{"formula": "monoclinic BeP2", "sg": "P21/c", "xc": "DFT-r2SCAN", "magnetic moment per atom [μB per atom]": 0.00}
{"formula": "BiSe2", "sg": "C2/m", "xc": "r2SCAN+D4", "magnetic moment per atom [μB per atom]": 0.00}
{"formula": "monoclinic Bi3AsS6", "sg": "P21/m", "xc": "r2SCAN+rVV10", "enthalpy of formation [eV atom⁻¹]": -0.31}
{"formula": "tetragonal TiSnO3", "sg": "P4mm", "case": "(210) surface", "xc": "r2SCAN+U+rVV10", "remark": "perhaps lowered by a distortion", "surface energy γ [J/m2]": 0.85}
{"formula": "cubic Ag3SbO4", "sg": "P-43n", "xc": "DFT-r2SCAN", "enthalpy of formation [eV atom⁻¹]": -0.64}
{"formula": "grattarolaite (Fe3O3(PO4))", "xc": "DFT-r2SCAN", "volumetric mass density [g/cc]": 4.07, "E_compound − E_competing phases [meV atom⁻¹]": 5, "cohesive energy (E_coh) [eV atom⁻¹]": 5.30, "experiment": "density 4.06 g/cm³ (single crystal, 298 K, X-ray diffraction)"}
{"formula": "cubic Mg7Sc16VO32", "sg": "P-43m", "case": "(111) surface", "xc": "DFT-r2SCAN", "remark": "may be polar", "surface energy γ [J/m2]": 1.59}
{"formula": "cubic Hf4NiRh", "sg": "F-43m", "case": "V_{Hf}^× center", "xc": "DFT-r2SCAN", "net moment change per monovacancy (ΔM_vac) [Bohr magnetons]": 0.00}
{"formula": "tetragonal CrGeSbO6", "sg": "P42nm", "case": "element: Cr", "xc": "PBEsol+U+V", "mean linear-response U [eV]": 6.70, "average metal–ligand intersite Hubbard V from linear response [eV]": 1.18, "d-orbital contribution to the valence band maximum from PBEsol+U+V [%]": 0.00}
{"formula": "cubic La3HgBr3", "sg": "Pm-3m", "xc": "r2SCAN+rVV10", "magnetic moment per atom [μB per atom]": 0.00}
{"formula": "tetragonal Rh2HfSn", "sg": "I4/mmm", "case": "(112) surface", "xc": "RPBE", "RPBE ΔE_ads(*H) [eV]": -0.36, "RPBE ΔE_ads(*S) [eV]": -1.415, "RPBE adsorption energy difference E_ads(H) − E_ads(S) [eV]": 1.05}
{"formula": "stannite-type Cu2CdSnSe4", "xc": "DFT-r2SCAN", "enthalpy of formation [eV atom⁻¹]": -0.45}
{"formula": "tetragonal AgInGeS4", "sg": "I-4", "xc": "DFT-HSE06", "calculated Eg [eV]": 2.63}
{"formula": "orthorhombic HfZr2N4", "sg": "Pnma", "xc": "r2SCANh", "calculated direct gap Eg^dir [eV]": 0.65, "calculated band gap with SOC [eV]": 0.65, "volumetric mass density [g/cc]": 8.50, "E_compound − E_competing phases [meV atom⁻¹]": 53}
{"formula": "defect chalcopyrite ZnGa2Te4", "sg": "I-4", "case": "(102) surface", "xc": "r2SCAN+rVV10", "semilocal EA [eV]": 4.09, "semilocal ionisation potential IP = E_vac − EV [eV]": 5.47}
{"formula": "ScInF6", "sg": "R-3", "xc": "an optimally tuned hybrid (PBE-based, with a spin-orbit correction)", "calculated Eg^dir − Eg (optimally tuned hybrid) [eV]": 0.00}